[RPBE on rescaled r2SCAN geometries] copper (Fm-3m), pair of substitutional tungsten (replacing copper) and interstitial oxygen atoms, 108-site cell, d_pair = 3.11 Å, 3 host neighbors in common, CN(O–Cu) = 6 (remark: not checked against measurements): E_bind (> 0 attractive, < 0 repulsive) = -0.185 eV